| crystal | symmetry | case | theory | remark | result |
|---|---|---|---|---|---|
| MoSi2 | I4/mmm | substrate-free layer, 0.59 nm thick, parallel to the (101) plane, 6-atomic-layer slab, Si-terminated on both sides, unrelaxed spacing of 0.99 Å to the subsurface Mo layer | PBEsol on rescaled r2SCAN geometries | this method missed its lab check on elements' work functions | Φ 4.99 eV |
| initially bare TiN(100), after adsorbing 22.4 H per nm² | - | 0.71 nm² cell | RPBE//r2SCAN+rVV10 | a rebuilt layer, which a real surface needn't reach | WF 2.42 eV; work function change relative to the unmodified surface -0.22 eV |
| initially bare Ag(100), after adsorbing 0.8 Cl per nm² | - | 1.33 nm² cell | RPBE//r2SCAN+rVV10 | r2SCAN+rVV10 missed its lab check on level shifts | WF 4.31 eV; work function change relative to the unmodified surface 0.26 eV |
| pseudomorphic Rh film on Ti(0001) | - | 1 monolayer | r2SCAN+rVV10 | the slab's magnetism may be an artefact | electron work function 4.47 eV; shortest distance between the first layer and substrate Ti atoms 2.49 Å; unsigned Hirshfeld spin moment per atom in the outermost layer 0.00 Bohr magnetons; surface-layer d-band centre with respect to the Fermi level -1.71 eV |
| pseudomorphic Ni on Al(100) | - | 1 monolayer | r2SCAN+rVV10 | - | electron work function 4.53 eV; shortest distance between the first layer and substrate Al atoms 2.37 Å; unsigned Hirshfeld spin moment per atom in the outermost layer 0.00 Bohr magnetons; surface-layer d-band centre with respect to the Fermi level -1.37 eV |
| W | Im-3m | free-standing 0.67 nm thick (110) film, 3 atomic layers, with 7 N atoms/nm² adsorbed in an ordered layer on the top face | RPBE on rescaled r2SCAN geometries | this method missed its lab check on elements' work functions | WF (avg. of top and bottom faces) 5.09 eV |
| pseudomorphic Os on Ta(100) | - | 2 monolayers | r2SCAN+rVV10 | - | electron work function 4.90 eV; shortest distance between the first layer and substrate Ta atoms 2.82 Å; q_Bader per atom (first layer) -0.54 e; unsigned Hirshfeld spin moment per atom in the outermost layer 0.00 Bohr magnetons; surface-layer d-band centre with respect to the Fermi level -1.66 eV |
| pseudomorphic Ta on bare θ-TaN(0001), ending in Ta | - | 1 monolayer | r2SCAN+rVV10 | the slab's magnetism may be an artefact | electron work function 5.12 eV; shortest distance between the first layer and substrate Ta atoms 2.80 Å; q_Bader per atom (first layer) -0.06 e; unsigned Hirshfeld spin moment per atom in the outermost layer 0.00 Bohr magnetons; surface-layer d-band centre with respect to the Fermi level 1.24 eV |
| WSi2 | I4/mmm | substrate-free layer, 0.68 nm thick, parallel to the (110) plane, thickness: 3 atomic layers, adsorbate: N (ordered, top side only), coverage: 5.6 atoms/nm² | RPBE on rescaled r2SCAN geometries | this method missed its lab check on elements' work functions | WF (avg. of top and bottom faces) 4.81 eV |
| NH3 overlayer on Ni(111) | - | cell cross-section 0.85 nm^2 | rev-vdW-DF2 | - | electron work function at a surface coverage of 1.2 nm⁻² 4.24 eV; average Bader charge per adsorbate at a coverage of 1.2 nm⁻² 0.14 e; electron work function at a surface coverage of 2.4 nm⁻² 3.42 eV; average Bader charge per adsorbate at a coverage of 2.4 nm⁻² 0.10 e; electron work function at a surface coverage of 3.5 nm⁻² 2.87 eV; average Bader charge per adsorbate at a coverage of 3.5 nm⁻² 0.07 e |
| an adlayer of NH on Si-terminated C54-TiSi2(111) | - | 1.36 nm² cell | rev-vdW-DF2 | the surface itself rearranges; lies above a mixture of thinner and denser layers in rev-vdW-DF2 | electron work function at a surface coverage of 8.8 nm⁻² 3.41 eV; average Bader charge per adsorbate at a coverage of 8.8 nm⁻² -1.46 e |
| adlayer of MoCp on Mo(111) | - | cell cross-section 1.55 nm^2 | rev-vdW-DF2 | - | electron work function at a surface coverage of 2.6 nm⁻² 3.64 eV; average Bader charge per adsorbate at a coverage of 2.6 nm⁻² -0.34 e; electron work function at a surface coverage of 3.2 nm⁻² 3.64 eV; average Bader charge per adsorbate at a coverage of 3.2 nm⁻² -0.30 e; electron work function at a surface coverage of 3.9 nm⁻² 3.76 eV; average Bader charge per adsorbate at a coverage of 3.9 nm⁻² -0.32 e |